the reaction HI* → H* + I* on Mo(321) precovered with 6.3 I per nm², 1.11 nm² cell by optB88-vdW//rev-vdW-DF2 (remark: the same calculation in rev-vdW-DF2 missed its lab check on clean surfaces' barriers) => reverse activation energy relative to the separately adsorbed products 1.92 eV
dissociative step C2H4* → 2 CH2* on the Si-terminated NiSi2(111) slab precovered to 15.6 Si nm⁻², 1.15 nm² cell by rev-vdW-DF2 (remark: this method missed its lab check on clean surfaces' barriers; the surface itself rearranges; an adsorbed state may be short-lived; the products may have a lower form, or attract) => reverse activation energy relative to the separately adsorbed products 1.52 eV
the reaction HCOOH* → HCO* + OH* on Ru(0001) precovered with 1.3 dmpd per nm², 1.59 nm² cell, dmpd: 2,4-dimethylpentadienyl by optB88-vdW//rev-vdW-DF2 (remark: the same calculation in rev-vdW-DF2 missed its lab check on clean surfaces' barriers; an adsorbed state may be short-lived) => reverse activation energy relative to the separately adsorbed products 0.71 eV
the reaction SiH2Cl2* → SiH2Cl* + Cl* on Si-terminated NbSi2(10-12) precovered with 7.8 CH3 per nm², 1.53 nm² cell by rev-vdW-DF2 (remark: this method missed its lab check on clean surfaces' barriers; the surface itself rearranges; the layer rearranges into a higher form than its reference, and a lower one may exist; may include a further rebuilding of the surface) => reverse activation energy relative to the separately adsorbed products 1.33 eV